Simulation summary

formula; system; method; remark; initial-state O 1s binding-energy shift (relative to its element's mean in the defect-free film) [eV]; initial-state O 1s binding-energy shift (relative to the same atom without the defect) [eV]
amorphous InGaZnO4 (cooled at 3 K/ps); "O atom (bonded to 2 In, 1 Ga and 1 Zn; 2.96 Å from the defect) at an O vacancy (charge +2; the missing O was bonded to 1 In, 1 Ga and 2 Zn; nearest metals Zn at 2.1 Å, Zn at 2.2 Å, Ga at 2.2 Å, In at 2.3 Å and Ga at 2.9 Å)"; r²SCAN; "not checked against measurements; a learned potential made the glass; without the cell's charged background, about 0.2 eV higher per unit of positive charge; with the core hole its sign may differ"; 0.22; 0.08